Computed values

In7PdSe20(0 1 0) surface in P1 by r2SCAN+rVV10 → surface energy 0.18 J/m2
Pd2Mo(1 1 0) surface in Immm by r2SCAN → surface energy 1.93 J/m2
Al3NiHf2(11-22) surface in P63/mmc by r2SCAN → surface energy 2.02 J/m2
Ba3In2WO9 in P-3m1, (11-20) surface by r2SCAN → surface energy 1.16 J/m2
Ni7Hf2(0 2 1) surface in C2/m, ISPIN = 1 by r2SCAN → surface energy 2.55 J/m2
Sn2Ba3(0 0 1) surface in P4/mbm by r2SCAN → surface energy 0.55 J/m2
AlPt4Fe3(0 0 1) surface in Pmmm by r2SCAN → surface energy 2.08 J/m2
Rh2Ge3(10-10) surface in P63/mmc by r2SCAN → surface energy 1.09 J/m2